cubic CoZrLiSi (F$\bar{4}$3m) by GGA-PBEsol (remark: without LO-TO splitting) → highest Γ-point phonon frequency 485 cm-1
Ba2BiTaO6 (C2/m), +2% uniaxial strain along [100], other dimensions held by GGA-PBEsol (remark: without LO-TO splitting) → highest Γ-point phonon frequency 747 cm-1
rhombohedral CH$_{6}$F$_{6}$N$_{3}$As (R$\bar{3}$m), pressure: 3 GPa by rVV10 (remark: without LO-TO splitting) → highest Γ-point phonon frequency 3588 cm-1
triclinic C$_{10}$H$_{14}$FeN$_{4}$O$_{12}$ (P$\bar{1}$), pressure: 2 GPa by r2SCAN+rVV10 (remark: without LO-TO splitting) → highest Γ-point phonon frequency 3640 cm-1
orthorhombic Pb$_{2}$PdLa (Cmcm) by PET-OMAD-S (machine-learned potential) (remark: without LO-TO splitting) → highest Γ-point phonon frequency 177 cm-1
Hf3Si3N8 (R3) by PET-OMat-S (machine-learned potential) (remark: without LO-TO splitting) → highest Γ-point phonon frequency 900 cm-1
MnFePd2Ni4 (Pmm2) by PET-OMat-S (machine-learned potential) (remark: without LO-TO splitting) → highest Γ-point phonon frequency 260 cm-1
triclinic C$_{16}$H$_{12}$N$_{8}$O$_{2}$ (P$\bar{1}$) by r2SCAN+D3(BJ) (remark: without LO-TO splitting) → highest Γ-point phonon frequency 3222 cm-1